First-principles data

1. diamond (C), germanium on a lattice site next to sulfur on a lattice site, charge -1, spin 1/2, about Cs symmetry, nucleus: C with 4 C at 1.53 to 1.59 Å, 4.56 Å from the atom with the most spin: DD-PBE0 on HSE06 geometries ¹³C isotropic hyperfine parameter a$_{iso}$ 57.0 MHz, ¹³C anisotropic hyperfine parameter b (A∥ = a + 2b) -0.31 MHz, Voronoi atomic spin population ρ 0.019 electrons
2. 4H-SiC, carbon on the silicon site next to carbon on the silicon site, 4H polytype, charge +1, spin 1/2, on the quasi-cubic site of Si and the quasi-cubic site of Si, about C1 symmetry, nucleus: C with 1 C at 1.66 Å and 3 Si at 1.92 to 1.94 Å, 2.51 Å from the atom with the most spin: HSE06 ¹³C isotropic hyperfine parameter a$_{iso}$ 51.2 MHz, ¹³C anisotropic hyperfine parameter b (A∥ = a + 2b) 5.74 MHz, Voronoi atomic spin population ρ 0.055 electrons, s-orbital spin population in the atom's PAW sphere 0.008 electrons, spin-up minus spin-down p occupation in the atom's PAW sphere 0.030 electrons